Computed values

Calculations on Na7Mn5O12 [C2] with PBE+U yield a net magnetization of 0.75 μB/atom.
With GGA-PBE, we obtain for ZrHfSiGe [Pm] a N(E) within ~0.2 eV of E$_F$ of 0.272 states/eV per atom.